First-principles data

Within transition-state theory on optB88-vdW//r2SCAN+rVV10 (no better than guessing on published processes), the initial uptake of Mo(C6H6)2 with no inhibitor on bare cobalt(0001) versus amorphous SiO2, OH coverage 4.1 nm⁻² (under 10 Pa of precursor) (remark: r2SCAN+rVV10 missed its lab check on sticking probabilities; first steps on ideal surfaces, not a film's selectivity; one patch of a glass that a learned potential made; the limits are for a further step that takes 1 s or no time; the slab has a lower form; this approach missed its lab check on selectivity; uptake on Co(0001) may be too high; uptake on SiO2 may be too low) is found to have a lower bound on the base-10 logarithm of the uptake rate on Co(0001) relative to SiO2 at 150 °C of 0.0, a lower bound on the base-10 logarithm of the uptake rate on Co(0001) relative to SiO2 at 250 °C of 0.5, a lower bound on the base-10 logarithm of the uptake rate on Co(0001) relative to SiO2 at 350 °C of 1.0, an upper bound of log_10(r_Co(0001)/r_SiO2), r = uptake rate, at 150 °C of 3.4, an upper bound of log_10(r_Co(0001)/r_SiO2), r = uptake rate, at 250 °C of 6.2 and an upper bound of log_10(r_Co(0001)/r_SiO2), r = uptake rate, at 350 °C of 8.1.